Simulation summary

transition-state theory on PBEsol predicts that a single Mo adatom on a 1-ML pseudomorphic Ru overlayer on W(110) (remark: not checked against measurements; a lower route may have been missed; the clean slab's structure differs between functionals; the added element's arrangement is assumed; the prefactor is assumed, and may be tenfold off) has a site-exchange rate per path with a top-layer atom, 25 °C of 1.4 s⁻¹, a site-exchange rate per path with a top-layer atom, 100 °C of 450 s⁻¹, a site-exchange rate per path with a top-layer atom, 250 °C of 320000 s⁻¹ and a site-exchange rate per path with a top-layer atom, 400 °C of 1.2e+07 s⁻¹.

transition-state theory on RPBE with r2SCAN+rVV10's prefactor predicts that a single Co adatom on a 1-ML pseudomorphic Zn overlayer on Cu(100) (remark: not checked against measurements; a lower site may have been missed; the adatom is metastable, as it's lower once it enters or rearranges the surface; the adatom is partly embedded, or the surface buckles under it; the added element's arrangement is assumed; the prefactor is assumed, and may be tenfold off) has a site-exchange rate per path with a top-layer atom, 25 °C of 710000 s⁻¹, a site-exchange rate per path with a top-layer atom, 100 °C of 1.6e+07 s⁻¹, a site-exchange rate per path with a top-layer atom, 250 °C of 5.3e+08 s⁻¹ and a site-exchange rate per path with a top-layer atom, 400 °C of 3.8e+09 s⁻¹.

transition-state theory on RPBE with r2SCAN+rVV10's prefactor gives a single Al atom adsorbed on the Au(111) surface at a biaxial tensile strain of 3% (remark: not checked against measurements; the search for paths was incomplete; the adatom is metastable, as it's lower once it enters or rearranges the surface; a saddle lies slightly off the traced path; the prefactor is assumed, and may be tenfold off; only a scale, as the barrier is under 3 kT) a site-exchange rate per path with a top-layer atom, 25 °C of 4.3e+12 s⁻¹, a site-exchange rate per path with a top-layer atom, 100 °C of 4.5e+12 s⁻¹, a site-exchange rate per path with a top-layer atom, 250 °C of 4.8e+12 s⁻¹ and a site-exchange rate per path with a top-layer atom, 400 °C of 5e+12 s⁻¹.

transition-state theory on RPBE with PBEsol's prefactor predicts that an isolated Ru atom adsorbed on Rh(111) covered by two pseudomorphic Co overlayers (remark: not checked against measurements; it's partly embedded in the top layer; functionals disagree on its spin; the added element's arrangement is assumed; the prefactor is assumed, and may be tenfold off) has a site-exchange rate per path with a top-layer atom, 25 °C of 11000 s⁻¹, a site-exchange rate per path with a top-layer atom, 100 °C of 560000 s⁻¹, a site-exchange rate per path with a top-layer atom, 250 °C of 5.1e+07 s⁻¹ and a site-exchange rate per path with a top-layer atom, 400 °C of 6.2e+08 s⁻¹.

transition-state theory on RPBE with r2SCAN+rVV10's prefactor gives an isolated W adatom on Ta(110) with 25% Zr in the top layer (remark: not checked against measurements; the added element's arrangement is assumed; the prefactor is assumed, and may be tenfold off) a site-exchange rate per path with a top-layer atom, 25 °C of 5.7e-26 s⁻¹, a site-exchange rate per path with a top-layer atom, 100 °C of 2.2e-18 s⁻¹, a site-exchange rate per path with a top-layer atom, 250 °C of 9.6e-10 s⁻¹ and a site-exchange rate per path with a top-layer atom, 400 °C of 6e-05 s⁻¹.